First-principles data

- In$_{4}$PAs$_{2}$Sb in No. 82: PBEsol lowest optical-branch frequency at the BZ center (negative for an imaginary mode) 47.26 cm^-1, average lattice thermal conductivity at 300 K 12.15 W m-1 K-1, lattice thermal conductivity κ$_{⊥}$ (normal to c) at 300 K 12.46 W m-1 K-1, c-axis κ$_{lat}$ at 300 K 11.52 W m-1 K-1, average κ$_{L}$ at 300 K (isotopically pure) 12.17 W m-1 K-1
- LaNi$_{2}$Sn in No. 166: PBEsol elastic constant C$_{13}$ 56.82 GPa, elastic constant C$_{33}$ 102.7 GPa, elastic constant C$_{44}$ 29.84 GPa, polarization-averaged intraband plasma energy 4.607 eV, free-carrier plasma energy in the ab plane 5.023 eV, orientation-averaged ρλ product 11.05 10⁻¹⁶ Ω m²
- CsKPtH$_{2}$ in No. 160: PBEsol modulus of rigidity (Hill average) 5.00 GPa, VRH-averaged elastic modulus E 13.53 GPa, elastic constant C$_{11}$ 23.06 GPa, elastic constant C$_{12}$ 14.13 GPa, elastic constant C$_{13}$ 9.35 GPa
- TiIn in Pmma: TPSS D(E) averaged from about 0.4 eV below to about 0.4 eV above E$_{F}$ 1.089 states/eV per atom
- Rb$_{2}$NaLiTe$_{2}$ in No. 115: PBEsol electron band mass 0.22 m0
- Ti6IrBi in Pm-3, +1.5% (001) biaxial strain, out-of-plane dimension fixed: r²SCAN mean distance to the closest neighbouring atom 2.542 Å, shortest Ti–X distance (X in the first shell) 2.404 Å, longest Ti–neighbour distance in the first coordination sphere 2.447 Å
- Ag2YBiTe4 in P2/m: PET-OMat-S (machine-learned potential) (remark: without LO-TO splitting) top zone-centre optical mode 146 cm^-1
- AlB4N5 in I-4: HSE06 calculated E$_{g}$ (direct) 6.152 eV
- NbZn$_{2}$Ag in No. 123, using the NbAu$_{2}$Ag cell parameters: PBEsol D(E) averaged from about 0.2 eV below to about 0.2 eV above E$_{F}$ 0.439 states/eV per atom, Fermi-surface average of v$_{F}$ 5.612 10⁵ m/s, polarization-averaged intraband plasma energy 5.361 eV, free-carrier plasma energy in the ab plane 5.803 eV, Drude plasma energy ħω_p along the c axis 4.345 eV, orientation-averaged ρλ product 11.95 10⁻¹⁶ Ω m²
- rutile RuO$_{2}$: PBEsol+DMFT largest long-lived d-shell local moment in the paramagnetic state 0.678 μ_B, instantaneous d-shell moment (maximum over sites) 1.668 μ_B, quasiparticle mass enhancement factor m*/m$_{b}$ 1.717
- InAl$_{5}$PAs$_{5}$ in No. 25, 2 GPa: r²SCAN (remark: without LO-TO splitting) top zone-centre optical mode 428 cm^-1
- W$_{2}$Ru$_{6}$AlGa$_{3}$ in No. 107: LDA D(E) averaged from about 0.4 eV below to about 0.4 eV above E$_{F}$ 0.571 states/eV per atom
- Ag$_{4}$RhNi in No. 97: PET-OMat-S (machine-learned potential) enthalpy of formation 0.27 eV/atom
- Cs$_{4}$Pt$_{2}$S$_{2}$TeSe in No. 8, 2 GPa: r2SCAN+D3(BJ)-ATM calculated band gap 1.31 eV
- HgI2 in Cmc21: MACE-MPA-0+D3(BJ) (machine-learned potential) (remark: without LO-TO splitting) top zone-centre optical mode 190 cm^-1 [experiment: HgI2 (red, P42/nmc): highest zone-centre phonon 144 cm⁻¹ (single crystal, B1g mode; some weaker modes not observed, Raman)]
- HfPdGe in P63mc: HSE06 (remark: doubtful: it includes the strain energy of another functional's geometry) enthalpy of formation -0.90 eV/atom